DFT results

PBE run on hexagonal close-packed silver, (0001) biaxial strain, ε∥ = -3%, ε⊥ = 0 (remark: doubtful) finished: near-Fermi-level density of states (DOS, window half-width ≈ 0.2 eV) = 0.289 states/eV per atom, total energy per atom referenced to zero strain = 24.52 meV atom⁻¹
r2SCAN+rVV10 run on B2 AlPt in No. 221 finished: near-Fermi-level density of states (DOS, window half-width ≈ 0.2 eV) = 0.309 states/eV per atom, average vF = 10.68 10⁵ m/s
LDA (VWN) run on B2 LuMg finished: near-Fermi-level density of states (DOS, window half-width ≈ 0.2 eV) = 1.165 states/eV per atom, average vF = 3.646 10⁵ m/s
LDA run on Ti3Pt in Pm-3n, +3% uniaxial strain along [111] finished: near-Fermi-level density of states (DOS, window half-width ≈ 0.2 eV) = 1.254 states/eV per atom
PW91 run on SnTe (tin telluride) in No. 194 finished: near-Fermi-level density of states (DOS, window half-width ≈ 0.2 eV) = 0.158 states/eV per atom, average vF = 5.998 10⁵ m/s
WC run on CuMgP in No. 189 finished: near-Fermi-level density of states (DOS, window half-width ≈ 0.2 eV) = 0.034 states/eV per atom
r2SCAN run on HfNbC2 in R-3m finished: near-Fermi-level density of states (DOS, window half-width ≈ 0.2 eV) = 0.305 states/eV per atom, average vF = 6.682 10⁵ m/s
PBE run on PdPtSi in No. 189, -1% (0001) biaxial strain finished: near-Fermi-level density of states (DOS, window half-width ≈ 0.2 eV) = 0.194 states/eV per atom, total energy per atom referenced to zero strain = 1.951 meV atom⁻¹, mean biaxial stress (tension positive) = -2.256 GPa
LDA run on MoTi3CN3 in No. 38, -1% (001) biaxial strain finished: near-Fermi-level density of states (DOS, window half-width ≈ 0.2 eV) = 0.329 states/eV per atom
PBE run on Nb2VTaS8, freestanding sheet, biaxial strain ε∥ = +1.2% finished: near-Fermi-level density of states (DOS, window half-width ≈ 0.2 eV) = 0.558 states/eV per atom, largest local spin magnetic moment μ_spin = 1.361 μ_B, total energy per atom referenced to zero strain = 2.400 meV atom⁻¹, mean normal membrane stress (tension positive) = 1.076 N/m
r2SCAN run on Ni4ZrHfCo4 in No. 65, lattice fixed to that of Co4HfZrSi4 finished: near-Fermi-level density of states (DOS, window half-width ≈ 0.2 eV) = 0.696 states/eV per atom, spin polarization near EF = -39.74 %, largest local spin magnetic moment μ_spin = 1.679 μ_B
PBEsol run on CoMnY in No. 74 finished: near-Fermi-level density of states (DOS, window half-width ≈ 0.2 eV) = 1.036 states/eV per atom, spin polarization near EF = -9.19 %, largest local spin magnetic moment μ_spin = 2.165 μ_B
rev-vdW-DF2 run on SnTiSe2Te2, freestanding sheet, lattice fixed to that of HfSnSe2Te2 finished: near-Fermi-level density of states (DOS, window half-width ≈ 0.2 eV) = 0.346 states/eV per atom
PBE run on NbBaS3 in No. 194 finished: near-Fermi-level density of states (DOS, window half-width ≈ 0.2 eV) = 0.327 states/eV per atom
PBE run on NiIr2HfSi4 in No. 6, -0.8% (010) biaxial strain finished: near-Fermi-level density of states (DOS, window half-width ≈ 0.2 eV) = 0.506 states/eV per atom, total energy per atom referenced to zero strain = 1.240 meV atom⁻¹, mean biaxial stress (tension positive) = -1.661 GPa
PW91 run on Cr2N (dichromium nitride) in No. 162, lattice fixed to that of Ta2N finished: near-Fermi-level density of states (DOS, window half-width ≈ 0.2 eV) = 1.304 states/eV per atom, spin polarization near EF = 40.07 %, largest local spin magnetic moment μ_spin = 1.151 μ_B
PBEsol run on SnCdSb2 in No. 160 finished: near-Fermi-level density of states (DOS, window half-width ≈ 0.2 eV) = 0.217 states/eV per atom, average vF = 4.665 10⁵ m/s
PBE run on PtIrMoW in No. 25, uniaxially strained by -2% along [001] finished: near-Fermi-level density of states (DOS, window half-width ≈ 0.2 eV) = 0.530 states/eV per atom, average vF = 5.095 10⁵ m/s, σ (uniaxial, tension positive) = -10.10 GPa
PBE+D3(BJ) run on HgNaAs in No. 129 finished: near-Fermi-level density of states (DOS, window half-width ≈ 0.2 eV) = 0.137 states/eV per atom
r2SCAN+rVV10 run on PbBi2Ba in No. 123 finished: near-Fermi-level density of states (DOS, window half-width ≈ 0.2 eV) = 0.605 states/eV per atom, shear modulus (VRH average) = 17.71 GPa, Hill Young's modulus EH = 46.56 GPa, elastic tensor component C11 = 56.14 GPa, elastic tensor component C12 = 31.44 GPa, elastic tensor component C13 = 34.02 GPa
r2SCAN run on TaS2 (tantalum disulfide), freestanding sheet finished: near-Fermi-level density of states (DOS, window half-width ≈ 0.2 eV) = 0.504 states/eV per atom
LDA run on CuGe2SnTe5 in No. 156 finished: near-Fermi-level density of states (DOS, window half-width ≈ 0.2 eV) = 0.603 states/eV per atom
r2SCAN run on rock salt mercury telluride finished: near-Fermi-level density of states (DOS, window half-width ≈ 0.2 eV) = 0.578 states/eV per atom, average vF = 7.740 10⁵ m/s
optB88-vdW run on PtNiGeSi in Pm, at 15 GPa finished: near-Fermi-level density of states (DOS, window half-width ≈ 0.2 eV) = 0.336 states/eV per atom
r2SCAN run on Au7Ni in No. 225 (remark: doubtful) finished: near-Fermi-level density of states (DOS, window half-width ≈ 0.2 eV) = 0.344 states/eV per atom
PBE run on CdMgSc6C2 in No. 225 finished: near-Fermi-level density of states (DOS, window half-width ≈ 0.2 eV) = 1.305 states/eV per atom
LDA run on Pd2CaGe2 in No. 139, at 8 gigapascals finished: near-Fermi-level density of states (DOS, window half-width ≈ 0.2 eV) = 0.531 states/eV per atom
r2SCAN run on Nb3Ta2C5 in No. 12, lattice fixed to that of Ta2Nb3N5 finished: near-Fermi-level density of states (DOS, window half-width ≈ 0.2 eV) = 0.313 states/eV per atom
PBEsol run on Sn5Si3 in No. 1, -2.4% (001) biaxial strain finished: near-Fermi-level density of states (DOS, window half-width ≈ 0.2 eV) = 0.300 states/eV per atom, total energy per atom referenced to zero strain = 9.039 meV atom⁻¹, mean biaxial stress (tension positive) = -2.348 GPa
TPSS run on Ni4SiGe3 in No. 6, +1% (001) biaxial strain finished: near-Fermi-level density of states (DOS, window half-width ≈ 0.2 eV) = 0.294 states/eV per atom
PBE run on Ta3Ru2 in P4/mmm, at 4.5 GPa finished: near-Fermi-level density of states (DOS, window half-width ≈ 0.2 eV) = 0.937 states/eV per atom
r2SCAN run on NiCoHfSi2 in No. 119, uniaxially strained by +3% along [001] finished: near-Fermi-level density of states (DOS, window half-width ≈ 0.2 eV) = 0.437 states/eV per atom, spin polarization near EF = 2.63 %, largest local spin magnetic moment μ_spin = 0.865 μ_B